DFT results

| crystal | symmetry | case | theory | remark | result |
|---|---|---|---|---|---|
| (001)-oriented Hf3Y4O12 surface | P-1, triclinic | 2 O termination above Hf, from the bulk band edges | HSE06 hybrid DFT | - | conduction band minimum below the vacuum level 1.69 eV |
| ZrBr | R-3m, rhombohedral | - | r2SCAN+rVV10 | - | layer exfoliation energy 17.7 meV/Å²; E_exfol/atom 47 meV atom⁻¹; work function W of the 2D sheet 3.51 eV; layer thickness between outermost atomic planes 6.10 Å; monolayer strain on release from the crystal 0.0 % |
| (111)-oriented Ru2TiSc surface | Fm-3m, cubic | Ru termination above Ti | r2SCAN meta-GGA | - | electron work function 4.17 eV |
| monoclinic HfO2 | - | interstitial Au, in the growth that favours it most | r2SCAN with HSE06 band edges | further charges may be stable | formation energy (EF = Eg/2) 5.87 eV |
| InBiS2 | P3m1, trigonal | - | r2SCAN+rVV10 | - | calculated energy gap 1.31 eV |
| wurtzite BeTe | P63mc, hexagonal | Te vacancy | r2SCAN with HSE06 band edges | further charges may be stable | E(+2/+1) - E_VBM 1.09 eV; E_CBM - E(+2/+1) 1.83 eV; E(+1/0) - E_VBM 1.26 eV; donor ionization energy (+1/0) 1.66 eV; E(0/-2) - E_VBM 1.99 eV; E_CBM - E(0/-2) 0.93 eV |
| wurtzite GaN | P63mc | Mg on Ga's site next to Mg on Ga's site | r2SCAN meta-GGA | - | E(d = 4.5 Å) − E(nearest pair) for q = -2 (lowest found) -0.21 eV |
| (010)-oriented NaBr·2H2O surface | P21/c, monoclinic | H (out of HO) termination above O (out of HO) and H | r2SCAN+rVV10 | - | perpendicular relaxation of the outermost hydrogen atoms away from the slab's central plane 0.47 Å |
| Cu3VSeS3 | R3m | (02-21) surface, ending in 3 Cu over S, from the bulk band edges | r2SCAN meta-GGA | - | valence band maximum below the vacuum level 5.90 eV |
| (001)-oriented Al3Cr4Sc2C3 surface | C2/c, monoclinic | 3 Al termination above Sc | r2SCAN meta-GGA | - | electron work function 4.68 eV |
| (0001)-oriented Al2SrGe2 surface | P-3m1, trigonal | Al termination above Ge | r2SCAN meta-GGA | - | tensile surface stress τ averaged over in-plane directions 0.3 N/m |
| dolomite-type CaSnB2O6 | - | neutral B vacancy, B-rich | r2SCAN meta-GGA | - | defect formation energy (no ionic relaxation) 11.31 eV; change in total magnetization 1 μ_B |